Crystal & Space group & Functional & Energy of mixing from CdTe and CdSe in the F-43m structure [meV/atom] \\
\hline
ordered CdTe0.75Se0.25 & P-43m & PET-OMat-S (machine-learned potential) & 8.722 \\